r²SCAN gives Ti3Re2NiCu3 in I4mm an E_form of -0.24 eV per atom. r²SCAN predicts that the InLa₃O₆ (010) surface in P2₁/c, No. 14 has an E_surf of 0.95 J m-2. r²SCAN gives lanthanum oxynitrate in Pcca, No. 54 a density of 4.60 g cm⁻³, an energy above the lowest-energy combination of other phases of -57 meV per atom and a cohesive energy of 5.18 eV per atom. HSE predicts that Be₄MgSe₂S₃ in P3m1, No. 156 (remark: or more) has a maximum effective mass of holes over all directions with the HSE06 hybrid functional of 50 mₑ. r²SCAN gives Sn₂IrBaGe in I4mm, No. 107 a density of 8.53 g cm⁻³, an energy above the lowest-energy combination of other phases of -5 meV per atom, a cohesive energy of 4.49 eV per atom and a N(E_F) of 0.40 per eV per atom. Experiment gives PbZrO3 (orthorhombic perovskite, Pbam) a bulk modulus of 154 GPa. r²SCAN predicts that lead zirconate in Pnma, No. 62 has a bulk elastic modulus of 164 GPa. r²SCAN gives the VTaLa₂O₆ (110) surface in P2₁/c, No. 14 an E_surf of 1.17 J m-2. r²SCAN gives the ordered RuGe₀.₅Si₀.₅ (110) surface in Fm3̄m, No. 225 (slab: large) an energy of carbon adsorption with the regularized-restored SCAN (r²SCAN) functional of 2.59 eV, an energy of oxygen adsorption with the regularized-restored SCAN (r²SCAN) functional of -0.43 eV and a carbon adsorption energy minus oxygen adsorption energy with the r2SCAN meta-GGA functional of 3.02 eV. r²SCAN predicts that the Nb₄N₅ (001) surface in I4/m, No. 87 (remark: on (001), N next to Nb, H to N) has a r2SCAN dissociative adsorption energy of NH₃ (adjacent fragments) of -0.57 eV. r²SCAN predicts that Sn₂Ni₄Ca in I4/mcm, No. 140 has a total magnetic moment per atom of 0.00 Bohr magnetons per atom. r2SCAN+rVV10 predicts that Ta₃S₄ in P3m1, No. 156 has an exfoliation energy of 25.5 meV/Å² and an exfoliation energy per unit area without the van der Waals term of 3.6 meV/Å². Experiment gives Fe (Im-3m) a work function of 4.31 eV (average of many determinations). r²SCAN predicts that the hcp iron (101̄0) surface has a work function Φ of 5.12 eV.